First-principles data

PBEsol run on CoB3S3 in Cmc2_1 finished: formation enthalpy = -0.24 eV atom⁻¹
r2SCAN+rVV10 run on BaYI5 in P2_1/m finished: formation enthalpy = -1.75 eV atom⁻¹